Computed values

| Compound | System | Method | Remark | Calculated bandgap at an external field of 2 V/nm [eV] |
|---|---|---|---|---|
| 3R-stacked bilayer WSe2 (AbA BcB) | site order bottom to top, uppercase = anion, E_ext = D/ε0 along +z (up), fixed ions | LDA | not checked against measurements | 1.259 |